Formula; Space group; Method; Theoretical VBM–CBM gap [eV]
MgAuO2; P-1; HSE; 2.00